| Compound | Symmetry | Case | Functional | Density of states within about 0.2 eV of the Fermi level [states/eV per atom] |
|---|---|---|---|---|
| Cu2In | P63/mmc | on the lattice of Au2In | rev-vdW-DF2 | 0.313 |